Calculated properties

Task: estimate the GGA-PBEsol result for TaCs2OCl5 (I4mm, tetragonal).
Answer: mean clamped-ion dielectric constant 2.994, isotropically averaged refractive index n(λ → ∞) 1.730 and Δn (ne − no) -0.057

Q: What does GGA-PBEsol give for SnTiS4 (I-4, tetragonal) (remark: doubtful)?
A: The mean clamped-ion dielectric constant is 7.317 and the isotropically averaged refractive index n(λ → ∞) is 2.705.

Task: estimate the GGA-PBEsol result for BiPbAsSe5 (P-1, triclinic) (remark: doubtful).
Answer: mean clamped-ion dielectric constant 17.98 and isotropically averaged refractive index n(λ → ∞) 4.241

Q: What does GGA-PBEsol give for CuAl3As2Se2 (P-4m2) (remark: doubtful)?
A: The mean clamped-ion dielectric constant is 9.093 and the isotropically averaged refractive index n(λ → ∞) is 3.015.